RuBiO3 in Pm-3m by LDA => D(E) averaged from about 0.4 eV below to about 0.4 eV above EF 0.851 states/eV per atom
rhombohedral Sb6AlN3As4 in R3m, no. 160 by GGA-PBEsol => D(E) averaged from about 0.4 eV below to about 0.4 eV above EF 0.256 states/eV per atom
Ba4ZrTaRu2O12 in R-3m, +0.5% biaxial strain in the (0001) plane by r²SCAN+D3(BJ) => D(E) averaged from about 0.4 eV below to about 0.4 eV above EF 0.224 states/eV per atom, spin polarization ratio near the Fermi energy -99.18 %, highest spin magnetic moment among all atomic sites 0.952 μ_B
orthorhombic HfTiPd2Ni2Al2 in Pmn21, no. 31, ε_biax = +2% in the (001) plane by GGA-PBEsol => D(E) averaged from about 0.4 eV below to about 0.4 eV above EF 0.695 states/eV per atom, strain energy Es 5.480 meV per atom, mean in-plane stress σ∥ (positive = tensile) 3.500 GPa